{"formula": "a shorted capacitor of tetragonal (P42/nmc) Hf0.5Zr0.5O2 (100) between Rh(110) electrodes", "case": "8 cation planes thick, ordered alloy, clamped to the polar phase's lattice, pseudocubic indices, fourfold axis in the plane along the polar phase's long axis, fcc Rh strained to fit the film, abrupt single-domain model", "xc": "RPBE on r2SCAN+rVV10 geometries", "remark": "not checked against measurements; the film didn't stay uniform, so its phase and any polarization are only the starting ones", "change in the capacitor's total energy on going from the polar film to this phase [meV per formula unit]": 33}
{"formula": "a shorted capacitor of monoclinic (P21/c) ZrO2 (001) between Ir(110) electrodes", "case": "8 cation planes thick, clamped to the polar phase's lattice, twofold axis a along the polar phase's long axis, fcc Ir strained to fit the film, abrupt single-domain model", "xc": "RPBE on r2SCAN+rVV10 geometries", "remark": "not checked against measurements", "change in the capacitor's total energy on going from the polar film to this phase [meV per formula unit]": -99, "energy relative to the polar capacitor attributable to the two interfaces plus the field [J m⁻²]": -0.28}
{"formula": "shorted Ru(0001)/t-ZrO2(100) (P42/nmc)/Ru(0001) capacitor", "case": "8 cation planes thick, clamped to the polar phase's lattice, pseudocubic indices, fourfold axis in the plane along the polar phase's long axis, hcp Ru strained to fit the film, abrupt single-domain model", "xc": "PBEsol on r2SCAN+rVV10 geometries", "remark": "not checked against measurements; the electrode is strained by up to 5.5%; the film's middle turned polar", "change in the capacitor's total energy on going from the polar film to this phase [meV per formula unit]": 34}
{"formula": "a shorted capacitor of tetragonal (P42/nmc) ZrO2 (100) between RuAl(110) electrodes", "case": "8 cation planes thick, clamped to the polar phase's lattice, pseudocubic indices, fourfold axis in the plane along the polar phase's long axis, CsCl-type RuAl strained to fit the film, abrupt single-domain model", "xc": "LDA on r2SCAN+rVV10 geometries", "remark": "not checked against measurements", "change in the capacitor's total energy on going from the polar film to this phase [meV per formula unit]": 19, "energy relative to the polar capacitor attributable to the two interfaces plus the field [J m⁻²]": -0.13}